DFT results

According to HISS, Ge_3≡Ge• + H near the Al<sub>2</sub>O<sub>3</sub>/Ge(001) interface (0.5 Å into the Ge from interface 2, the lower (001) face of Ge against Al2O3) (remark: one site in one model; shallow levels aren't counted; a lower structure may be missing) has a single stable charge state over the full range of E<sub>F</sub> in the Ge gap of 0.00 e.